At the r2SCAN level, Ag4In (Fdd2, orthorhombic) shows a DOS at EF of 0.25 per eV per atom.

At the r2SCAN level, CaCd4 (Immm, orthorhombic) shows a calcium electric field gradient (Vzz) of 0.87 ×10²¹ V/m², a Ca quadrupolar asymmetry parameter ηQ of 0.94, a Ca quadrupolar coupling constant CQ (absolute value) of 0.858 MHz and a highest nuclear quadrupole resonance frequency of calcium of 0.166 MHz.

According to r2SCAN, NaLa2PtO6 (P21/c) has a La quadrupolar coupling constant CQ (absolute value) of 48.1 MHz and a highest nuclear quadrupole resonance frequency of lanthanum of 10.3 MHz.

According to r2SCAN, La2Ir4AlSi3 (P-4m2, tetragonal) has a DOS at EF of 0.62 per eV per atom.